Calculated properties

* Fr2AgBiF6 [Fm-3m]: r²SCAN silver 4d occupation number per atom 9.9, barycentre of the filled part of the Ag 4d band referenced to the valence band edge Ev -1.27 eV, bismuth 6s occupation number per atom 1.8, barycentre of the filled part of the Bi 6s band referenced to the valence band edge Ev -8.67 eV, bismuth 6p occupation number per atom 1.0, barycentre of the filled part of the Bi 6p band referenced to the valence band edge Ev -5.52 eV